Calculated properties

At the MACE-MPA-0 (machine-learned potential) level, ordered Sn0.625Si0.375 (#156) (-1.5% biaxial strain in the (0001) plane) shows an energy relative to the unstrained cell of 3.703 meV/atom and a mean in-plane stress, positive in tension of -1.353 GPa.
At the rigid-ion Morse (force field) level, Zr2GeSiO8 (#143) (+1.5% uniaxial strain along [11-20]) shows an energy relative to the unstrained cell of 0.780 meV/atom and a uniaxial stress, positive in tension of 0.675 GPa.
According to PBE+D3(BJ), CdI2-type magnesium iodide (+3.38% shear strain between [1-100] and [11-20]) has an energy relative to the unstrained cell of 2.133 meV/atom and a shear stress of 0.605 GPa.
According to PET-MAD-S 1.6 (machine-learned potential), RbLaZr2O6 (Amm2) (+2.4% biaxial strain in the (001) plane, other dimensions held) has an energy relative to the unstrained cell of 17.61 meV/atom and a mean in-plane stress, positive in tension of 7.765 GPa.
According to MACE-MPA-0 (machine-learned potential), Mg2SnGeO6 (Cm) (-0.8% biaxial strain in the (100) plane) has an energy relative to the unstrained cell of 0.873 meV/atom and a mean in-plane stress, positive in tension of -1.450 GPa.
At the DFT (PBE) level, Li2SrTa2O7 (I4/mmm) (-1.2% biaxial strain in the (001) plane) shows an energy relative to the unstrained cell of 3.918 meV/atom and a mean in-plane stress, positive in tension of -4.343 GPa.
At the PET-OMat-S (machine-learned potential) level, HfZr2TiO8 (P2/m) (+2% biaxial strain in the (001) plane) shows an energy relative to the unstrained cell of 8.846 meV/atom and a mean in-plane stress, positive in tension of 5.688 GPa.
According to DFT (PBEsol), CaPb2Zr3O9 (#38) (+2% uniaxial strain along [010], other dimensions held) has an energy relative to the unstrained cell of 4.121 meV/atom and a uniaxial stress, positive in tension of 4.663 GPa.
According to rev-vdW-DF2, Sn7ZnO8 (#8) (-2% uniaxial strain along [100]) has an energy relative to the unstrained cell of 0.638 meV/atom and a uniaxial stress, positive in tension of -0.399 GPa.
According to MACE-MPA-0 (machine-learned potential), MnFePtNi (Pmmm) (+1.5% uniaxial strain along [001]) has an energy relative to the unstrained cell of 1.059 meV/atom and a uniaxial stress, positive in tension of 1.697 GPa.
According to PBE+D3, rhombohedral antimony (-1% biaxial strain in the (0001) plane) has an energy relative to the unstrained cell of 2.057 meV/atom and a mean in-plane stress, positive in tension of -0.980 GPa.
At the PET-OMat-S (machine-learned potential) level, a sheet of HfTe2 (+2% biaxial strain in its plane) shows an energy relative to the unstrained cell of 5.058 meV/atom and a mean in-plane stress, positive in tension of 0.881 N/m.
According to DFT (PBEsol), ordered Ge1.5Si1.5N4 (#5) (-0.8% biaxial strain in the (001) plane) has an energy relative to the unstrained cell of 2.076 meV/atom and a mean in-plane stress, positive in tension of -3.941 GPa.
According to DFT (PBEsol), TaWMo2N2 (#11) (+3% uniaxial strain along [100], other dimensions held) (remark: doubtful) has an energy relative to the unstrained cell of 17.23 meV/atom.
According to PET-OMat-S (machine-learned potential), Fe4Co (#69) (-1.5% uniaxial strain along [100]) has an energy relative to the unstrained cell of 1.231 meV/atom and a uniaxial stress, positive in tension of -2.329 GPa.
According to rev-vdW-DF2, HfGeTe4 (Cmc21) (+0.75% biaxial strain in the (010) plane) has an energy relative to the unstrained cell of 0.757 meV/atom and a mean in-plane stress, positive in tension of 0.570 GPa.
At the PET-OMat-S (machine-learned potential) level, ordered NiGe0.375Si0.625 (#6) (-2.25% biaxial strain in the (001) plane) shows an energy relative to the unstrained cell of 9.267 meV/atom and a mean in-plane stress, positive in tension of -5.318 GPa.
At the PET-OMat-S (machine-learned potential) level, CsCl-type CuZr (+0.5% uniaxial strain along [110]) shows an energy relative to the unstrained cell of 0.093 meV/atom and a uniaxial stress, positive in tension of 0.331 GPa.
According to PET-MAD-S 1.6+D3(BJ) (machine-learned potential), TaIrS4 (#31) (-0.8% biaxial strain in the (001) plane) has an energy relative to the unstrained cell of 0.953 meV/atom and a mean in-plane stress, positive in tension of -0.792 GPa.
According to SevenNet-0 (machine-learned potential), ThGe2 (thorium digermanide) (#141) (-2.25% biaxial strain in the (001) plane) has an energy relative to the unstrained cell of 8.488 meV/atom and a mean in-plane stress, positive in tension of -2.731 GPa.
At the DFT (r2SCAN) level, AgCu2Ga (P4/mmm) (+2% biaxial strain in the (001) plane) (remark: doubtful) shows an energy relative to the unstrained cell of 2.185 meV/atom.
At the PET-OMAD-S (machine-learned potential) level, Nb3WMo3 (R3m) (+1% biaxial strain in the (0001) plane) shows an energy relative to the unstrained cell of 3.392 meV/atom and a mean in-plane stress, positive in tension of 3.227 GPa.
According to DFT (PBE), Sr4AgCuO8 (#12) (-1.5% biaxial strain in the (001) plane) has an energy relative to the unstrained cell of 4.081 meV/atom and a mean in-plane stress, positive in tension of -3.051 GPa.
According to WC, Sc2HfO5 (#36) (-2.4% uniaxial strain along [100]) has an energy relative to the unstrained cell of 4.816 meV/atom and a uniaxial stress, positive in tension of -4.821 GPa.
At the DFT (r2SCAN) level, Sc2AlN3 (I4/mmm) (+1% uniaxial strain along [110]) shows an energy relative to the unstrained cell of 1.052 meV/atom and a uniaxial stress, positive in tension of 3.215 GPa.
At the PET-OMat-S (machine-learned potential) level, RuCoNi2Si8 (#10) (-3% biaxial strain in the (001) plane) shows an energy relative to the unstrained cell of 13.59 meV/atom and a mean in-plane stress, positive in tension of -4.981 GPa.
According to PET-OMAD-S (machine-learned potential), Ga2CS (#156) (+3% biaxial strain in the (0001) plane) has an energy relative to the unstrained cell of 21.23 meV/atom and a mean in-plane stress, positive in tension of 6.708 GPa.
According to DFT (r2SCAN), β-silicon nitride (+2% uniaxial strain along [0001]) has an energy relative to the unstrained cell of 6.575 meV/atom and a uniaxial stress, positive in tension of 10.12 GPa.
At the PET-MAD-S 1.6 (machine-learned potential) level, In2Ga3N2As3 (#44) (+1% uniaxial strain along [100]) shows an energy relative to the unstrained cell of 0.690 meV/atom and a uniaxial stress, positive in tension of 1.127 GPa.
At the PBE+D3(BJ) level, W3NbS7Se (#156) (+1% biaxial strain in the (0001) plane) shows an energy relative to the unstrained cell of 2.851 meV/atom and a mean in-plane stress, positive in tension of 2.663 GPa.
According to DFT (PBEsol), MgGeTi2O6 (R3) (+3% biaxial strain in the (11-20) plane) has an energy relative to the unstrained cell of 10.40 meV/atom and a mean in-plane stress, positive in tension of 5.192 GPa.
At the rigid-ion Morse (force field) level, ordered Sn0.5Si0.5O2 (#7) (+2% biaxial strain in the (001) plane) (remark: doubtful: it relaxed to a cell whose proportions differ from the given one's by over 8%) shows an energy relative to the unstrained cell of 9.244 meV/atom and a mean in-plane stress, positive in tension of 4.393 GPa.